DFT results

amorphous InGaZnO4, O atom (neighbours Ga at 1.89 Å (which has 4 O), Ga at 1.92 Å (4 O), In at 2.20 Å (5 O), Zn at 2.20 Å (5 O); 2.54 Å from the defect) at an O vacancy (charge +2; the missing O was bonded to 3 In and 1 Ga; nearest metals Ga at 2.2 Å, In at 2.2 Å, In at 2.3 Å, In at 2.6 Å and Ga at 3.4 Å), 1 eV broadening, energy scale calibrated to ZnO's measured peak; r²SCAN with half a core hole (remark: not checked against measurements; a learned potential made the glass); O K-edge σ_abs at peak 1 of 3: 1.06 Mb; X-ray absorption cross-section σ at the 2nd of 3 O K-edge peaks: 1.08 Mb; σ_abs at the 3rd of 3 O K-edge peaks: 0.55 Mb